With vdW-DF3-opt2, we obtain for monoclinic Ag₅Sn (space group #5) (-3% isotropic strain within the (100) plane) a density of states within about 0.2 eV of the Fermi level of 0.269 states/eV per atom.

With HLE17, we obtain for orthorhombic cobalt monoboride (space group #62) (-1.6% isotropic strain within the (001) plane) a density of states within about 0.2 eV of the Fermi level of 0.172 states/eV per atom.